DFT results

interstitial O atom close to the interface of amorphous HfO2 with single-layer WSe2, interface 2, depth 6.8 Å into a-HfO2, CN(Hf) = 2 and CN(O) = 1 for charge 0, CN(Hf) = 3 for charge -2; TASK (remark: one site in one model; one charge is only metastable; its depth differs with its charge; the same calculation in HSE06 missed its lab check); energy separation from the monolayer WSe2 VBM up to the (0/-2) transition level: -0.64 eV